Computed values

formula  space group  case  functional  remark  result
a-In–Ga–Zn–O with cation ratio In:Ga:Zn = 5:1:6  -  O atom (neighbours Zn at 1.96 Å (which has 5 O), Zn at 1.98 Å (3 O), Zn at 1.99 Å (5 O), Zn at 2.30 Å (5 O), Zn at 2.44 Å (5 O); 3.79 Å from the defect) at an O vacancy holding one H (charge -1; as H on metal; the missing O was bonded to 2 In and 2 Zn; nearest metals Zn at 2.0 Å, In at 2.0 Å, Zn at 2.2 Å, In at 2.4 Å and Zn at 3.1 Å)  HSE06 ΔSCF on r²SCAN geometries  not checked against measurements; a learned potential made the glass; it may ionize in a larger cell; metals trap two of the electrons, and in HSE06 such forms are almost never as stable as charge +1; without the cell's charged background, about 0.2 eV higher per unit of positive charge  ΔBE(O 1s) relative to the O mean in the defect-free film -1.14 eV
the aqueous conversion of [Ce(C4H5O6)(H2O)6]²⁺ (dodecahedral, doublet, ligand bound by 1 alcohol OH and 1 carboxyl O, protonated at alcohol O, carboxyl O and coordinated alcohol O) to [Ce(C4H5O6)(H2O)8]²⁺ (capped square antiprismatic, doublet, ligand bound by 1 carboxyl O, protonated at alcohol O ×2 and carboxyl O)  -  balanced by liquid water; ligand, in any protonation state: L-tartrate  ωB97M-V/SMD//B3LYP-D4 with 12 explicit outer waters and a learned potential's vibrations  not checked against measurements; unsure by about 10 kJ/mol  standard free energy change ΔG° at 25 °C 17.0 kJ/mol
Ir (iridium)  Fm3̄m, No. 225  solute element W at the (111)-oriented free surface, unreconstructed, with the B step (close-packed, with a triangular microfacet), on the vicinal (332) surface with terraces 12.5 Å wide, one W per 8.1 Å of step, with W in place of a top-layer Ir atom at the step's foot  r²SCAN+rVV10 on rescaled PBEsol geometries  -  W magnetic moment 0.0 Bohr magnetons
added Pd atom in a-WN  -  relaxed from the largest voids, mean over sites  RPBE on r²SCAN geometries  the same calculation in r2SCAN missed its lab check; a learned potential made the glass; an estimate, as the glass settled further at some sites; the glass settled further at some sites; other atoms move most in some hops; single hops understate the barrier to diffusion  solution energy at the saddle point of the lowest-barrier hop, relative to bulk Pd 2.42 eV